Crystal; Symmetry; Case; Functional; Remark; Result
(10-10)-oriented Cu2Mg surface; No. 194; 8.5 Å film; HISS; -; density of states N(E) averaged over approximately EF ± 0.2 eV 0.294 states/eV per atom
(10-10)-oriented SnCuAu4Mg2 surface; No. 166; 5.3 Å film; HSE06; doubtful; density of states N(E) averaged over approximately EF ± 0.2 eV 0.297 states/eV per atom
AlCuDy; No. 189; -; HSEsol; -; "density of states N(E) averaged over approximately EF ± 0.2 eV 0.449 states/eV per atom; spin polarisation near the Fermi level -5.01 %; maximum local spin moment 5.088 μB"
(110)-oriented Al5CoTaTi3 surface; No. 99; 4.0 Å film; HSE06; -; "density of states N(E) averaged over approximately EF ± 0.2 eV 0.290 states/eV per atom; spin polarisation near the Fermi level -18.51 %; maximum local spin moment 1.690 μB"
SnLa2O; No. 129; -; HSE06; -; density of states N(E) averaged over approximately EF ± 0.2 eV 0.185 states/eV per atom
(11-20)-oriented Cu7Ag2 surface; No. 162; 9.1 Å film; r2SCAN; -; density of states N(E) averaged over approximately EF ± 0.2 eV 0.306 states/eV per atom
(100)-oriented GaIn2Te2Se surface; No. 107; 8.4 Å film; r2SCAN+D4; -; density of states N(E) averaged over approximately EF ± 0.2 eV 0.338 states/eV per atom
(100)-oriented Ga2Ta4N surface; No. 55; 10.8 Å film; PBEsol; -; density of states N(E) averaged over approximately EF ± 0.2 eV 0.641 states/eV per atom
Y2PtTe; R-3m; (11-20) surface, 6.1 Å film; PBEsol; -; density of states N(E) averaged over approximately EF ± 0.2 eV 0.283 states/eV per atom
(100)-oriented AuPd8Fe2 surface; No. 12; 13.2 Å film; HSE06; -; "density of states N(E) averaged over approximately EF ± 0.2 eV 0.322 states/eV per atom; maximum local spin moment 3.842 μB"
(010)-oriented Pt5Rh6Ta surface; No. 65; 11.6 Å film; PBEsol; -; density of states N(E) averaged over approximately EF ± 0.2 eV 1.265 states/eV per atom
(001)-oriented Hf2Cr2C3 surface; No. 12; 4.8 Å film; HSE06; -; "density of states N(E) averaged over approximately EF ± 0.2 eV 0.361 states/eV per atom; spin polarisation near the Fermi level -13.70 %; maximum local spin moment 1.896 μB"